Calculated properties

SevenNet-0 (machine-learned potential) predicts that trigonal AgIr2Mg6 (space group P-3m1) has a V/N of 17.4 Å³/atom.
r2SCAN gives tetragonal Pd2Sc3Zr (space group P4/mmm) a V/N of 19.8 Å³/atom.